Calculated properties

bixbyite indium oxide, nearest-neighbor Zn(In)–F(O) pair, charge +1, spin 1/2, on the In site with 6 O at a mean 2.19 Å, about C1 symmetry, nucleus: In with 6 O at 2.12 to 2.39 Å, 4.78 Å from the atom with the most spin | r2SCAN on HSE06 geometries | ¹¹⁵In nuclear quadrupole coupling constant -106 MHz | integrated spin magnetization in the atom's Voronoi volume -0.003 electrons